compound	symmetry	theory	net moment [μB per atom]
tetragonal Li2AlBO4	I-4, #82	r²SCAN	0.0
triclinic Fe4Ta2O9	P-1, #2	r²SCAN	0.8